| Compound | Space group | System | Method | Result |
|---|---|---|---|---|
| AuC₂N₃ | Cmcm | (001) plane strained biaxially by -2.4% | rVV10 | energy relative to the unstrained cell 2.223 meV/atom; mean in-plane stress, positive in tension -1.135 GPa |
| In4Sb3P | Cm | +2% uniaxial strain along [001] | SevenNet-l3i5 (machine-learned potential) | energy relative to the unstrained cell 1.853 meV/atom; uniaxial stress, positive in tension 0.894 GPa |